First-principles data

Within ωB97M-V/SMD//B3LYP-D4, the third transition state in the aqueous cleavage of the Ge-N bond of GeF3-NHGe(OH)3 (a cluster model of the oxidised surface of a nitride of Ge) by water (3 further explicit waters, in pure water, associative path; at this point: H transfer) is found to have a Ge-N Wiberg bond order (bond to the leaving group) of 0.67, an intrinsic atomic orbital charge on the central Ge of 1.84 e and an intrinsic atomic orbital charge on the leaving N of -0.99 e.
Within ωB97M-V/SMD//B3LYP-D4, the third transition state in the aqueous cleavage of the Ge-N bond of GeF3-NH2 (a cluster model of the oxidised surface of a nitride of Ge) by water (3 further explicit waters, in pure water, associative path; at this point: 2 H transfers) is found to have a Ge-N Wiberg bond order (bond to the leaving group) of 0.77, an intrinsic atomic orbital charge on the central Ge of 1.82 e and an intrinsic atomic orbital charge on the leaving N of -0.93 e.